Simulation summary

orthorhombic BeMg2O3 (Imm2, no. 44); AFQMC; E_coh per atom: 5.349 eV/atom
monoclinic ClF2Li (C2/m, no. 12); AFQMC; E_coh per atom: 2.872 eV/atom
tetragonal Be2GaLiSe4 (I-42m, no. 121); AFQMC; E_coh per atom: 3.761 eV/atom
Mg2GeSiAs4 (I-4); AFQMC; E_coh per atom: 3.334 eV/atom
BaPbSe2 (P4/mmm); AFQMC; E_coh per atom: 4.069 eV/atom
KNa2ZnH5 (Immm); AFQMC; E_coh per atom: 1.968 eV/atom
monoclinic AlISe (C2/m, no. 12); AFQMC; E_coh per atom: 3.476 eV/atom
trigonal Ag2CaSe2 (P-3m1, no. 164); AFQMC; E_coh per atom: 3.477 eV/atom
tetragonal ordered Cs0.5Rb0.5KS (P4mm, no. 99); AFQMC; E_coh per atom: 2.758 eV/atom
chalcopyrite AgAlS2 (I-42d, no. 122); AFQMC; E_coh per atom: 4.079 eV/atom
zinc-blende AlP (F-43m); AFQMC; E_coh per atom: 4.306 eV/atom [expt.: cohesive energy 4.26 eV per atom]
monoclinic ordered K0.5Li0.5BeP (C2/m, no. 12); AFQMC; E_coh per atom: 3.367 eV/atom
NaAgC2 (P4/mmm); AFQMC; E_coh per atom: 4.399 eV/atom
tetragonal FH2Na3 (I4/mmm, no. 139); AFQMC; E_coh per atom: 2.686 eV/atom
monoclinic Cl2Sn (P21/m, no. 11); AFQMC; E_coh per atom: 3.221 eV/atom [expt.: Cl2Sn (Pnma): cohesive energy 3.13 eV per atom (heats of formation)]
tetragonal CaCl4Pb (P4/mmm, no. 123); AFQMC; E_coh per atom: 3.807 eV/atom
NaLiH2Se2 (P1); AFQMC; E_coh per atom: 2.851 eV/atom
tetragonal BiGaO2S (P4mm, no. 99); AFQMC; E_coh per atom: 4.182 eV/atom
rhombohedral BiRbSTe (R3m, no. 160); AFQMC; E_coh per atom: 2.999 eV/atom
cubic F3HLi4 (Pm-3m, no. 221); AFQMC; E_coh per atom: 3.965 eV/atom
orthorhombic CaMg2S3 (Immm, no. 71); AFQMC; E_coh per atom: 4.271 eV/atom
tetragonal MgO2Sr (P4/nmm, no. 129); AFQMC; E_coh per atom: 5.065 eV/atom
tetragonal CaMgN4Si2 (I-4, no. 82); AFQMC; E_coh per atom: 5.360 eV/atom
rhombohedral CaMgO2 (R-3m, no. 166); AFQMC; E_coh per atom: 5.271 eV/atom